Calculations on rhombohedral perovskite lanthanum aluminum oxide with GGA-PBEsol yield a total-energy difference E − E_I4/mcm of -0.19 meV/atom.
With LDA+U, we obtain for orthorhombic perovskite magnesium metatitanate (remark: doubtful: it includes the strain energy of another functional's geometry) a total-energy difference E − E_I4/mcm of -191.1 meV/atom.
Calculations on yttrium orthoaluminate in R-3c with GGA-PBE yield a total-energy difference E − E_I4/mcm of -24.29 meV/atom.
With MACE-MPA-0 (machine-learned potential), we obtain for strontium stannate in Imma a total-energy difference E − E_I4/mcm of -4.91 meV/atom.
With GGA-PBE, we obtain for InTe in F-43m (remark: doubtful: it includes the strain energy of another functional's geometry) a total-energy difference E − E_I4/mcm of 150.4 meV/atom.
With PET-MAD-S 1.6 (machine-learned potential), we obtain for CsCl-type InSe in Pm-3m a total-energy difference E − E_I4/mcm of 349.4 meV/atom.
Calculations on orthorhombic LaScO3 in Pnma with GGA-PBEsol yield a total-energy difference E − E_I4/mcm of -52.66 meV/atom.
Calculations on Al2Cu in P4/mmm with r²SCAN (remark: doubtful: it includes the strain energy of another functional's geometry) yield a total-energy difference E − E_I4/mcm of 117.3 meV/atom.